Computed values

With r²SCAN+rVV10, we obtain for (Al, H)-codoped Hf0.5Zr0.5O2 in the antipolar Pbca structure (6.25% cation and 3.12% anion substitution, respectively) (fully relaxed, single Hf15Zr15Al2O62H2 SQS) (remark: not checked against measurements) a ΔE relative to the polar Pca2_1 phase of -2.5 meV per formula unit.
Calculations on (Sc, Mo):Hf0.5Zr0.5O2, antipolar orthorhombic Pbca, Sc/(all cations) = 12.5%, Mo/(all cations) = 6.25% (fully relaxed, single Hf13Zr13Sc4Mo2O64 SQS) with r2SCAN (remark: not checked against measurements) yield a ΔE relative to the polar Pca2_1 phase of 0.5 meV per formula unit.
With r²SCAN+rVV10, we obtain for the P21/c monoclinic phase of HfO2 with Mg dopants on 3.12% of cation sites and Nb co-dopants on 6.25% (fully relaxed, single Hf29Nb2MgO64 SQS) (remark: not checked against measurements) a ΔE relative to the polar Pca2_1 phase of -42.6 meV per formula unit.
Calculations on P42/nmc La:HfO2 (6.25% La on the cation sublattice, 1.56% compensating V_O on the O sublattice, dopants filling adjacent (010) cation planes in sequence, indexed in the polar-phase cell) (Hf30La2O63 supercell, cell shape and volume relaxed to zero stress) with PBEsol (remark: the same calculation in r2SCAN+rVV10 missed its lab check; the tetragonal cell is distorted, and is tetragonal only on average) yield a ΔE relative to the polar Pca2_1 phase of 25.7 meV per formula unit.
Calculations on (Ca, Ta):ZrO2, antipolar orthorhombic Pbca, Ca/(all cations) = 6.25%, Ta/(all cations) = 12.5% (fully relaxed, single Zr26Ta4Ca2O64 SQS) with HSE06 on r²SCAN+rVV10 geometries (remark: not checked against measurements) yield a ΔE relative to the polar Pca2_1 phase of -2.8 meV per formula unit.
With r2SCAN, we obtain for ZrO2 in the monoclinic P21/c phase, Nb substituting on 6.25% of cation sites and N on 3.12% of anion sites (fully relaxed, single Zr30Nb2O62N2 SQS) (remark: not checked against measurements) a ΔE relative to the polar Pca2_1 phase of -56.1 meV per formula unit.
Calculations on tetragonal P42/nmc Hf0.5Zr0.5O2 co-doped with La on 6.25% of cation sites and H on 3.12% of anion sites (fully relaxed, single Hf15Zr15La2O62H2 SQS) with PBEsol (remark: the same calculation in r2SCAN+rVV10 missed its lab check) yield a ΔE relative to the polar Pca2_1 phase of 40.4 meV per formula unit.
With PBEsol, we obtain for ZrO2 in the monoclinic P21/c phase, La substituting on 6.25% of cation sites and Cl on 3.12% of anion sites (fully relaxed, single Zr30La2O62Cl2 SQS) (remark: not checked against measurements) a ΔE relative to the polar Pca2_1 phase of -46.7 meV per formula unit.
Calculations on monoclinic (P21/c) HfO2 with Tm on 12.5% of the cation sites and compensating vacancies on 3.12% of the O sites (stress-free, one quasi-random Hf28Tm4O62 cell) with r²SCAN+rVV10 (remark: not checked against measurements) yield a ΔE relative to the polar Pca2_1 phase of -21.4 meV per formula unit.
Calculations on tetragonal P42/nmc ZrO2 co-doped with Y on 3.12% of cation sites and H on 1.56% of anion sites (fully relaxed, single Zr31YO63H SQS) with r2SCAN (remark: the same calculation in r2SCAN+rVV10 missed its lab check) yield a ΔE relative to the polar Pca2_1 phase of 28.5 meV per formula unit.
Calculations on antipolar orthorhombic (Pbca) ZrO2 with Al on 6.25% of the cation sites and compensating vacancies on 1.56% of the O sites, with the dopants filling adjacent cation planes in turn, normal to the polar phase's c axis (stress-free, Zr30Al2O63 cell) with r²SCAN+rVV10 (remark: not checked against measurements) yield a ΔE relative to the polar Pca2_1 phase of 1.9 meV per formula unit.